Computed values

FeAuO (space group Cm)
functional: r2SCAN
⟨V_Bader⟩(Fe): 9.7 Å³
⟨V_Bader⟩(Au): 20.3 Å³
⟨V_Bader⟩(O): 12.3 Å³

Ac2NBr3 (space group Ibam)
functional: r²SCAN+rVV10
⟨V_Bader⟩(Ac): 25.2 Å³
⟨V_Bader⟩(N): 17.0 Å³
⟨V_Bader⟩(Br): 36.7 Å³

LaRh2B2 (space group Fddd)
functional: r2SCAN
⟨V_Bader⟩(La): 20.5 Å³
⟨V_Bader⟩(Rh): 17.6 Å³
⟨V_Bader⟩(B): 9.8 Å³

Pd4SiP (space group Pnma)
functional: r2SCAN
⟨V_Bader⟩(Pd): 15.4 Å³
⟨V_Bader⟩(Si): 10.2 Å³
⟨V_Bader⟩(P): 14.2 Å³

BiCu2Cl6 (space group C2)
functional: r²SCAN+U+rVV10
⟨V_Bader⟩(Bi): 20.5 Å³
⟨V_Bader⟩(Cu): 13.9 Å³
⟨V_Bader⟩(Cl): 28.8 Å³

MgNi2As2 (space group C2/m)
functional: r2SCAN
⟨V_Bader⟩(Mg): 6.8 Å³
⟨V_Bader⟩(Ni): 14.2 Å³
⟨V_Bader⟩(As): 20.8 Å³

Mg14ZnGa (space group Amm2)
functional: r2SCAN
⟨V_Bader⟩(Mg): 14.2 Å³
⟨V_Bader⟩(Zn): 45.2 Å³
⟨V_Bader⟩(Ga): 45.0 Å³

TlBaZnBr5 (space group C2/c)
functional: r²SCAN+rVV10
⟨V_Bader⟩(Tl): 35.4 Å³
⟨V_Bader⟩(Ba): 28.6 Å³
⟨V_Bader⟩(Zn): 13.9 Å³
⟨V_Bader⟩(Br): 43.0 Å³

Ni2RhTe3 (space group P21/m)
functional: r²SCAN+rVV10
⟨V_Bader⟩(Ni): 12.2 Å³
⟨V_Bader⟩(Rh): 16.5 Å³
⟨V_Bader⟩(Te): 28.8 Å³

Ca2TaN3 (space group Cmce)
functional: r2SCAN
⟨V_Bader⟩(Ca): 13.1 Å³
⟨V_Bader⟩(Ta): 12.1 Å³
⟨V_Bader⟩(N): 18.5 Å³

ZrTa4Ru5 (space group P4/mmm)
functional: r2SCAN
⟨V_Bader⟩(Zr): 14.3 Å³
⟨V_Bader⟩(Ta): 13.3 Å³
⟨V_Bader⟩(Ru): 18.8 Å³

CaIn2SnO6 (space group R3)
functional: r2SCAN
⟨V_Bader⟩(Ca): 11.6 Å³
⟨V_Bader⟩(In): 12.2 Å³
⟨V_Bader⟩(Sn): 10.4 Å³
⟨V_Bader⟩(O): 14.0 Å³

La3Se5 (space group P63/mcm)
functional: r²SCAN+rVV10
⟨V_Bader⟩(La): 21.0 Å³
⟨V_Bader⟩(Se): 30.1 Å³

C20H13ClO2S (space group P-1)
functional: r²SCAN+rVV10
⟨V_Bader⟩(C): 10.8 Å³
⟨V_Bader⟩(H): 6.4 Å³
⟨V_Bader⟩(O): 16.4 Å³
⟨V_Bader⟩(S): 15.0 Å³
⟨V_Bader⟩(Cl): 30.5 Å³

BiFeO(AsO4) (space group P-1)
functional: r²SCAN+U
⟨V_Bader⟩(Bi): 19.7 Å³
⟨V_Bader⟩(Fe): 9.9 Å³
⟨V_Bader⟩(As): 7.8 Å³
⟨V_Bader⟩(O): 14.2 Å³

Ti2Pd3Cu (space group P4mm)
functional: r2SCAN
⟨V_Bader⟩(Ti): 9.7 Å³
⟨V_Bader⟩(Pd): 18.4 Å³
⟨V_Bader⟩(Cu): 13.9 Å³

BaNi2Si (space group Pmmn)
functional: r2SCAN
⟨V_Bader⟩(Ba): 28.0 Å³
⟨V_Bader⟩(Ni): 16.1 Å³
⟨V_Bader⟩(Si): 18.8 Å³

Y3AuC2 (space group P63/mmc)
functional: r2SCAN
⟨V_Bader⟩(Y): 14.8 Å³
⟨V_Bader⟩(Au): 31.3 Å³
⟨V_Bader⟩(C): 20.4 Å³

CsAgZnCl4 (space group P21/m)
functional: r²SCAN+rVV10
⟨V_Bader⟩(Cs): 37.2 Å³
⟨V_Bader⟩(Ag): 20.4 Å³
⟨V_Bader⟩(Zn): 11.8 Å³
⟨V_Bader⟩(Cl): 30.0 Å³

RhSe2 (space group Pnnm)
functional: r2SCAN
⟨V_Bader⟩(Rh): 16.0 Å³
⟨V_Bader⟩(Se): 20.9 Å³

C9H4FeN2O4 (space group P21/c)
functional: r²SCAN+rVV10
⟨V_Bader⟩(Fe): 11.3 Å³
⟨V_Bader⟩(C): 8.4 Å³
⟨V_Bader⟩(O): 15.1 Å³
⟨V_Bader⟩(N): 14.2 Å³
⟨V_Bader⟩(H): 4.4 Å³

YSc3Zr2N6 (space group C2/m)
functional: r2SCAN
⟨V_Bader⟩(Y): 12.0 Å³
⟨V_Bader⟩(Sc): 9.0 Å³
⟨V_Bader⟩(Zr): 11.3 Å³
⟨V_Bader⟩(N): 13.9 Å³

RbPO3 (space group P21/c)
functional: r2SCAN
⟨V_Bader⟩(Rb): 26.6 Å³
⟨V_Bader⟩(P): 3.0 Å³
⟨V_Bader⟩(O): 18.0 Å³

LaSeS (space group P21/c)
functional: r2SCAN
⟨V_Bader⟩(La): 20.6 Å³
⟨V_Bader⟩(Se): 25.0 Å³
⟨V_Bader⟩(S): 28.3 Å³